Calculated properties

Calculations on Al2PAs in P3m1 with PBE yield a density ρ of 2.995 g cm⁻³, a mean nearest-neighbour distance of 2.412 Å, a unit cell dimension a of 3.964 Å, a unit-cell parameter c of 6.513 Å and a ⟨d⟩ from the Al site to its 4 NNs of 2.433 Å.